Calculations on the (001) surface plane of HfTi$_{2}$Ni$_{4}$Sb$_{4}$ (I$\bar{4}$2m) (HfSb$_{2}$ termination above 2 Ni, from the bulk band edges) with r2SCAN yield an ionization potential (IP) of 4.8 eV.
With r2SCAN with HSE06 band edges, we obtain for a missing O atom in SrSnSi$_{3}$O$_{9}$ (P$\bar{6}$c2) (6k site at (0.42, 0.29, 0.25)) (remark: further charges may be stable) a photoluminescence linewidth at 300 K for recombination of a valence-band hole with the defect in charge state +1 of 0.90 eV.
Calculations on the (110) surface plane of Sr$_{2}$NbO$_{3}$N (Cmcm) (a half layer of O termination above O) with r2SCAN yield a directionally averaged tensile surface stress of -0.9 N/m.
Calculations on the (001) surface plane of FeNi (C2/m) (Fe termination above Ni) with r2SCAN yield an atom-projected moment m of the Fe atoms closest to the surface of 3.14 μB and an atom-projected moment m of the Ni atoms closest to the surface of 0.74 μB.
With HSE06, we obtain for the (01$\bar{1}$8) surface plane of CdInSbTe (R3m) (CdInSbTe termination above CdInSbTe, from the bulk band edges) an ionization potential (IP) of 5.1 eV.
Calculations on the (100) surface plane of AlZrSbO$_{6}$ (P4$_{2}$nm) (3 O termination above AlZrSb, from the bulk band edges) with HSE06 yield an electron affinity χ of 4.6 eV.
Calculations on the (10$\bar{1}$1) surface plane of Sc$_{2}$(CN$_{2}$)$_{3}$ (R$\bar{3}$c) (CN$_{2}$ termination above N, from the bulk band edges) with HSE06 yield an ionization potential (IP) of 7.9 eV.
With r2SCAN, we obtain for a neutral missing Ba atom in Ba$_{5}$Sn$_{3}$ (I4/mcm) (4c position, (x, y, z) = (0, 0, 0), barium-rich environment) a formation energy of 1.7 eV.
With r2SCAN+rVV10, we obtain for the (100) surface of C3H4KN7O (P21) (ending in half a plane of N over N, K, half a plane of N and N) a surface energy σ of 0.3 J/m2.
Calculations on an Al-on-Si substitution in Ag$_{2}$CdSiSe$_{3}$S (Cm) with r2SCAN+rVV10 with HSE06 band edges yield an acceptor ionization energy (-/0) of 0.11 eV and a (-/0) defect level below the bottom of the conduction band of 1.41 eV.
With r2SCAN+rVV10 with HSE06 band edges, we obtain for H in an interstitial position in ordered Cd$_{0.5}$Zn$_{0.5}$Se (I$\bar{4}$2d) a (-/+) defect level above the top of the valence band of 1.51 eV and a (-/+) defect level below the bottom of the conduction band of 0.39 eV.
Calculations on a neutral missing Ru atom in Ru$_{2}$B$_{3}$ (P6$_{3}$/mmc) (at the Ru-rich extreme) with r2SCAN yield a formation energy of 3.9 eV.